Calculated properties

Compound; Space group; System; Functional; Remark; Result
Ti2VSn; -; slab model of the (110) surface, about 12 Å thick (on the ordered crystal's own axes), with Pb for the outermost Sn; BEEF-vdW; doubtful: the cells may be in different spin or electronic states, so their differences needn't come from the stated change; DOS within ~0.2 eV of E_F 1.112 states/eV per atom
MgY2Ga2(100) surface; P4/mbm; 11.0 Å film; LDA; -; DOS within ~0.2 eV of E_F 0.840 states/eV per atom
HfRuFeGa(110) surface; F-43m; 4.3 Å film; HSE; -; "DOS within ~0.2 eV of E_F 0.393 states/eV per atom; DOS spin polarization near E_F -12.18 %; maximum spin magnetic moment on a single atom 3.118 Bohr magnetons"
ScRuCoP2(100) surface; I-4m2; 3.8 Å film; r²SCAN; doubtful; DOS within ~0.2 eV of E_F 0.426 states/eV per atom
HfTiNi2; R-3m; -; HSE; -; "DOS within ~0.2 eV of E_F 0.375 states/eV per atom; ⟨v_F⟩ 3.354 10⁵ m/s"
Ti3CN2(110) surface; Cmcm; 8.0 Å film; rVV10; -; DOS within ~0.2 eV of E_F 0.301 states/eV per atom
MgScPt(10-10) surface; P-62m; 18.4 Å film; r²SCAN+SOC; -; DOS within ~0.2 eV of E_F 0.686 states/eV per atom
RhPdZnGa; P4mm; -; r²SCAN+rVV10; -; "DOS within ~0.2 eV of E_F 0.304 states/eV per atom; ⟨v_F⟩ 6.219 10⁵ m/s"
ScNb2Si2; P4/mbm; -; HSE; -; DOS within ~0.2 eV of E_F 0.281 states/eV per atom
AgSb2F12; P-1; sheet, 1 layer; r²SCAN+D3(BJ); -; DOS within ~0.2 eV of E_F 0.339 states/eV per atom
Ba2Al(10-10) surface; P-62m; 22.7 Å film; HSE03; -; DOS within ~0.2 eV of E_F 0.982 states/eV per atom
La2PdCu(010) surface; Amm2; 5.9 Å film; vdW-DF2; -; DOS within ~0.2 eV of E_F 1.070 states/eV per atom
AlP3; R-3m; -; LDA; -; DOS within ~0.2 eV of E_F 0.079 states/eV per atom
Ti2V2GaS8(110) surface; Imm2; 4.8 Å film; GGA-PBEsol; -; "DOS within ~0.2 eV of E_F 0.486 states/eV per atom; DOS spin polarization near E_F 33.32 %; maximum spin magnetic moment on a single atom 0.217 Bohr magnetons"
SrNiSiN(100) surface; P4/nmm; 5.6 Å film; v2-sregTM; -; DOS within ~0.2 eV of E_F 0.410 states/eV per atom
ScTiP; P4/nmm; -; rev-vdW-DF2; -; DOS within ~0.2 eV of E_F 0.937 states/eV per atom
Zr2BN(001) surface; Cmcm; 8.0 Å film; GGA-PBEsol; -; DOS within ~0.2 eV of E_F 0.570 states/eV per atom
La2Ni2Sn; P4/mbm; (100) surface, 3.7 Å film; r²SCAN; -; DOS within ~0.2 eV of E_F 0.919 states/eV per atom
Pd6Cu2Ge(10-10) surface; P-62m; 6.3 Å film; r²SCAN+D3(BJ)+SOC; -; DOS within ~0.2 eV of E_F 0.482 states/eV per atom
CoPdNi2(110) surface; P4/mmm; 3.6 Å film; GGA-PBEsol; -; "DOS within ~0.2 eV of E_F 1.410 states/eV per atom; maximum spin magnetic moment on a single atom 1.955 Bohr magnetons"
La3AuGa3Ge2(10-10) surface; P-62m; 18.9 Å film; N12; -; DOS within ~0.2 eV of E_F 0.504 states/eV per atom
BaRh2B2; I4/mmm; (101) surface, 7.3 Å film; r²SCAN+SOC; doubtful; DOS within ~0.2 eV of E_F 0.345 states/eV per atom
RuRh2(001) surface; I4/mmm; 11.3 Å film; LDA; -; DOS within ~0.2 eV of E_F 1.155 states/eV per atom
LaRhPdGa2; P4/nmm; (100) surface, 8.7 Å film; r²SCAN; -; DOS within ~0.2 eV of E_F 0.708 states/eV per atom
Pt2PdSn6(10-10) surface; P-3m1; 7.9 Å film; GGA-PBEsol; doubtful; DOS within ~0.2 eV of E_F 0.551 states/eV per atom
europium(III) vanadate; -; slab model of the (001) surface, about 11 Å thick, with S for the outermost O; GGA-PBEsol; -; "DOS within ~0.2 eV of E_F 1.688 states/eV per atom; DOS spin polarization near E_F 95.63 %; maximum spin magnetic moment on a single atom 6.401 Bohr magnetons"
La3Ag2Al4; -; slab model of the (001) surface, about 8 Å thick (on the ordered crystal's own axes); GAM; -; DOS within ~0.2 eV of E_F 0.708 states/eV per atom
Sc4RuCo; I422; (100) surface, 15.6 Å film; N12; -; DOS within ~0.2 eV of E_F 0.968 states/eV per atom
Y2SnN; R-3m; -; LDA; -; "DOS within ~0.2 eV of E_F 0.284 states/eV per atom; ⟨v_F⟩ 5.930 10⁵ m/s"
HfCoNiIn(110) surface; F-43m; 6.6 Å film; GGA-PBEsol; -; "DOS within ~0.2 eV of E_F 0.739 states/eV per atom; maximum spin magnetic moment on a single atom 0.000 Bohr magnetons"
Hf2Rh2Au(100) surface; P4/mbm; 3.7 Å film; r²SCAN; -; DOS within ~0.2 eV of E_F 0.856 states/eV per atom
tungsten hemiboride(101) surface; I4/mcm; 5.4 Å film; GGA-PBEsol; -; DOS within ~0.2 eV of E_F 0.721 states/eV per atom